Calculated properties

C5H6OS2 (space group Pna21, orthorhombic) by HSE → calculated smallest direct gap 4.03 eV, calculated band gap with SOC 3.97 eV
TlCrRuO6 (space group P312, trigonal) by r²SCAN → enthalpy of formation -1.33 eV per atom
LiFeF3 (space group P21/m, monoclinic) by r2SCAN+U → energy above the hull (EAH) 44 meV/atom, D_calc 3.55 g/cm³
AuSc5Se4 (space group I4/m, tetragonal) by HSE → calculated band gap with SOC 0.00 eV
EuCl4 (space group C2/m, monoclinic) by r2SCAN+rVV10 → magnetic moment 1.20 μ_B/atom
Tl2CoF6 (space group C2/m, monoclinic) by HSE → calculated smallest direct gap 0.94 eV
ScGa2Al6 (space group C2/m, monoclinic) by r²SCAN → ω_p 6.53 eV, Fermi velocity v_F (rms) 7.88 ×10⁵ m/s, λ × ρ_0 9.94 ×10⁻¹⁶ Ω m², smallest principal plasma frequency 5.82 eV, Drude plasma energy (maximum over directions) 7.32 eV, ρ_0λ along the best axis 8.48 ×10⁻¹⁶ Ω m²
Y2CuZn (space group P4/mmm, tetragonal) by r²SCAN → nearest-neighbour Y–Cu distance 3.04 Å, nearest-neighbour Y–Zn distance 3.04 Å
Y6RhAs2 (space group P-62m, hexagonal) by r2SCAN+rVV10 → magnetic moment 0.41 μ_B/atom
HfZrAg2 (space group P4mm, tetragonal) by r²SCAN → volume per atom 19.6 Å3/atom
NaGaSbH (space group P3m1, trigonal) by r²SCAN → volume per atom 21.6 Å3/atom
LaCu2Zn4 (space group I4/mmm, tetragonal) by r²SCAN → wavelength at the reflectance minimum 580 nm, reflectivity at the dip 58 %
La2GeSi (space group Pmc21) by r²SCAN → La 5d PDOS at E_F (states/eV/La atom) 0.98, La 4f PDOS at E_F (states/eV/La atom) 0.083, Ge 4s PDOS at E_F (states/eV/Ge atom) 0.034, Ge 4p PDOS at E_F (states/eV/Ge atom) 0.23, Si 3p PDOS at E_F (states/eV/Si atom) 0.23
Zr2SiAsSe2 (space group P-4m2, tetragonal) by r2SCAN+rVV10 → ω_p 4.02 eV, Fermi velocity v_F (rms) 5.90 ×10⁵ m/s, λ × ρ_0 21.0 ×10⁻¹⁶ Ω m², smallest principal plasma frequency 1.66 eV, Drude plasma energy (maximum over directions) 4.78 eV, ρ_0λ along the best axis 15.7 ×10⁻¹⁶ Ω m²
Sc2Zn4Al3 (space group Cmce) by r²SCAN → bare conduction-electron plasma energy E_p 3.96 eV, smallest eigenvalue of the unscreened plasma frequency tensor 3.01 eV, lowest plasmon energy 14.01 eV, LSPR quality factor −ε′/ε″ (λ = 633 nm) 0.20, solar absorptance at zero transmittance 36 %, visible transmittance T_vis at a film thickness of 10 nm 21 %
Sr2AuO2F (space group R-3m) by r²SCAN → dE_g/dP -42.1 meV/GPa, calculated dE_g/d ln V 2.24 eV, calculated direct-gap volume deformation potential a_V 2.06 eV, K 53.3 GPa